Simulation summary

When the (1 0 1) face of Cr$_5$W$_3$ (space group Amm2) is calculated with r2SCAN meta-GGA, the surface energy is 3.25 J m-2.
We ran r2SCAN meta-GGA on the (0 0 1) face of N$_4$ScZr$_4$ (space group C2/m) and found that its vacuum work function is 3.26 eV.